Simulation summary

Calculations on an interstitial ruthenium atom in 2H-molybdenum(IV) sulfide (P6$_{3}$/mmc, no. 194) with r2SCAN+rVV10 yield a distance from the Ru atom to its nearest neighbour, S (charge +2) of 2.38 Å.
Calculations on ruthenium incorporated on the tungsten sublattice in 2H-tungsten(IV) sulfide with DD-RSH-CAM yield a distance from the Ru atom to its nearest neighbour, S (charge +1) of 2.34 Å, a displacement of the Ru atom from the lattice site (charge +1) of 0.14 Å, a distance from the Ru atom to its nearest neighbour, S (charge 0) of 2.31 Å, a displacement of the Ru atom from the lattice site (charge 0) of 0.28 Å, a distance from the Ru atom to its nearest neighbour, S (charge -1) of 2.28 Å and a displacement of the Ru atom from the lattice site (charge -1) of 0.37 Å.
With DD-RSH-CAM, we obtain for Ru on Cd's site in zinc-blende CdS (F-43m) a distance from the Ru atom to its nearest neighbour, S (charge +2) of 2.23 Å, a displacement of the Ru atom from the lattice site (charge +2) of 0.03 Å, a distance from the Ru atom to its nearest neighbour, S (charge +1) of 2.29 Å, a displacement of the Ru atom from the lattice site (charge +1) of 0.10 Å, a distance from the Ru atom to its nearest neighbour, S (charge 0) of 2.49 Å and a displacement of the Ru atom from the lattice site (charge 0) of 0.02 Å.